DFT results

Within SCAN+rVV10, AuYC2 in #38 (remark: doubtful: it includes the strain energy of another functional's geometry) is found to have a formation energy from the elements of 0.1 eV per atom. Within r2SCAN meta-GGA, Ga2Cu2SeTe3 in #5 is found to have a formation energy from the elements of -0.4 eV per atom.